First-principles data

Calculations on monoclinic Ru$_{2}$CoPtSi$_{8}$ (#10) with LDA yield an average DOS within approximately ±0.4 eV of the Fermi level of 0.409 states/eV per atom. Calculations on CrTi5ZrN7 (I4mm) (+3.6% shear strain between [001] and [100]) with PBEsol yield an average DOS within approximately ±0.4 eV of the Fermi level of 0.415 states/eV per atom, a near-E$_{F}$ spin polarization of 1.40 %, a max. atomic spin moment m$_{s}$ of 1.872 Bohr magnetons, an E$_{strain}$ of 5.504 meV/atom and a shearing stress of 5.071 GPa. Calculations on trigonal NbW$_{2}$MoS$_{8}$ (#156) (biaxially strained by -3% in the (0001) plane, cell otherwise fixed) with PBE+D3(BJ) yield an average DOS within approximately ±0.4 eV of the Fermi level of 0.194 states/eV per atom, an E$_{strain}$ of 30.88 meV/atom and an average in-plane normal stress (+ tensile, − compressive) of -9.680 GPa. Calculations on BaSb2 (Pa-3) with SCAN yield an average DOS within approximately ±0.4 eV of the Fermi level of 1.307 states/eV per atom. Calculations on gamma-pentatantalum trisilicide (-2% (0001) biaxial strain) with PBEsol yield an average DOS within approximately ±0.4 eV of the Fermi level of 0.584 states/eV per atom. With r²SCAN, we obtain for rhombohedral Li$_{8}$WO$_{6}$ (#148) (-3% (0001) biaxial strain) (remark: doubtful) an average DOS within approximately ±0.4 eV of the Fermi level of 0.421 states/eV per atom. With LDA, we obtain for monoclinic NbW$_{3}$S$_{7}$Se (#6) (remark: doubtful: the average over energy may be far from the value at the Fermi level itself, and can even change the other way) an average DOS within approximately ±0.4 eV of the Fermi level of 0.234 states/eV per atom. Calculations on Mo3Sb7 (Im-3m) (at 1 GPa) with PW91 (remark: doubtful) yield an average DOS within approximately ±0.4 eV of the Fermi level of 0.722 states/eV per atom. Calculations on W2Mo5N7 (P-6m2) with SCAN yield an average DOS within approximately ±0.4 eV of the Fermi level of 0.543 states/eV per atom. With GFN1-xTB (tight binding), we obtain for Mo3ReS8 (Imm2, No. 44) (+0.75% uniaxial deformation along [100]) (remark: doubtful: it relaxed to a cell whose proportions differ from the given one's by over 8%) an average DOS within approximately ±0.4 eV of the Fermi level of 0.227 states/eV per atom, an E$_{strain}$ of 0.377 meV/atom and an axial stress under uniaxial loading (tensile positive) of 0.833 GPa. With PBEsol, we obtain for orthorhombic CrTiCN (#47) (+2.4% (001) biaxial strain) an average DOS within approximately ±0.4 eV of the Fermi level of 0.210 states/eV per atom and a max. atomic spin moment m$_{s}$ of 2.560 Bohr magnetons. Calculations on monoclinic Nb$_{6}$C$_{5}$ (#12) (+4.5% (010) biaxial strain) with PBE yield an average DOS within approximately ±0.4 eV of the Fermi level of 0.355 states/eV per atom. With r²SCAN, we obtain for triclinic ordered Sn$_{0.5}$Si$_{0.5}$C$_{4}$ (#1) an average DOS within approximately ±0.4 eV of the Fermi level of 0.060 states/eV per atom. With PBE, we obtain for orthorhombic Nb$_{4}$C$_{3}$N (#42) an average DOS within approximately ±0.4 eV of the Fermi level of 0.661 states/eV per atom. Calculations on NbSn2 (Fddd) (-0.5% uniaxial strain along [010]) with r²SCAN yield an average DOS within approximately ±0.4 eV of the Fermi level of 0.467 states/eV per atom. Calculations on Hf5ZrN6 (P2/m) with SCAN yield an average DOS within approximately ±0.4 eV of the Fermi level of 0.282 states/eV per atom.